Computed values

Calculations on RbF·H2O in Pnma with HSE yield a cell volume per atom of 14.5 Å³/atom.